DFT results

Calculations on SnPb2SSe2 [I4mm] with LAK (remark: doubtful: it includes the strain energy of another functional's geometry) yield a heat of formation of -0.6 eV per atom. With SevenNet-l3i5 (machine-learned potential), we obtain for InPdZr2 [P4/mmm] a heat of formation of -0.5 eV per atom.